Simulation summary

Q: What does TASK give for N_O near the a-SiO2/a-InGaZnO4 interface (6.5 Å into the amorphous InGaZnO4 from interface 1, at a site bonded to 1 Ga + 1 In + 1 Zn) (remark: one site in one model; a metastable level in HSE06; the glass itself may hold the carrier; the same calculation in HSE06 missed its lab check)?
A: The (0/-1) charge transition level above the a-InGaZnO4 VBM is 0.88 eV.

Task: estimate the HSE06 result for a Ga vacancy near the interface of amorphous Al2O3 on amorphous InGaZnO4 (2.2 Å into the amorphous InGaZnO4 from interface 1) (remark: one site in one model; includes a wider rearrangement of the stack; this method missed its lab check).
Answer: (+3/+1) charge transition level above the a-InGaZnO4 VBM 1.09 eV